crystal  system  functional  remark  result
polar orthorhombic (Pca21) Hf0.5Zr0.5O2 with Dy on 6.25% of the cation sites and compensating vacancies on 1.56% of the O sites  stress-free, one quasi-random Hf15Zr15Dy2O63 cell, lowest unconstrained path found for polarization reversal in 32 formula units  r²SCAN+rVV10  4f levels left out  volume per cation site (at the transition state) 33.85 Å³; computed band gap (at the transition state) 4.19 eV
tetragonal (P42/nmc) ZrO2 with Gd on 6.25% of the cation sites and compensating vacancies on 1.56% of the O sites  clamped to the polar phase's (001) plane at +2% biaxial strain, in its own lowest orientation, one quasi-random Zr30Gd2O63 cell  r²SCAN+rVV10  the tetragonal cell is distorted, and is tetragonal only on average  volume per cation site 35.55 Å³; mean in-plane stress (positive if tensile) 4.3 GPa
HfO2:In (Pca2₁, 12.5% cation-site substitution, 3.12% of O sites vacant for charge balance)  stress-free, one quasi-random Hf28In4O62 cell  r²SCAN+rVV10  -  volume per cation site 33.43 Å³; mean polar displacement of the anions from their fluorite sites 0.247 Å
vacancy-compensated Lu-doped Hf0.5Zr0.5O2 in the antipolar Pbca structure, 18.8% Lu on cation sites, 4.69% V_O on O sites  stress-free, one quasi-random Hf13Zr13Lu6O61 cell  r²SCAN+rVV10  a more distorted form of the stress-free antipolar phase is lower  volume per cation site 33.88 Å³
lutetium-doped wurtzite GaN (33.3% of cation sites)  (0001) film at -1% biaxial strain, one quasi-random Ga32Lu16N48 cell  r²SCAN+rVV10  -  volume per cation site 25.45 Å³; c/a ratio 1.600; mean internal parameter u 0.3828; mean in-plane stress (positive if tensile) -2.7 GPa
polar orthorhombic (Pca21) Hf0.5Zr0.5O2 with Sr on 3.12% of the cation sites and compensating vacancies on 1.56% of the O sites  (001) film at +2% biaxial strain, one quasi-random Zr16Hf15SrO63 cell  r²SCAN+rVV10  -  volume per cation site 34.73 Å³; mean polar displacement of the anions from their fluorite sites 0.257 Å; mean in-plane stress (positive if tensile) 8.0 GPa
wurtzite GaN with Ca on 8.33% of the cation sites and Ge on 8.33% of the cation sites  stress-free, one quasi-random Ga40Ca4Ge4N48 cell, lowest unconstrained path found for polarization reversal in 48 formula units  r²SCAN+rVV10  -  volume per cation site (at the transition state) 23.99 Å³; c/a ratio (at the transition state) 1.645; computed band gap (at the transition state) 1.78 eV
HfO2:Ca (Pca2₁, 3.12% cation-site substitution, 1.56% of O sites vacant for charge balance)  clamped to the polar phase's (001) plane at 0% biaxial strain, in its own lowest orientation, one quasi-random Hf31CaO63 cell  r²SCAN+rVV10  -  volume per cation site 33.28 Å³; mean in-plane stress (positive if tensile) 0.0 GPa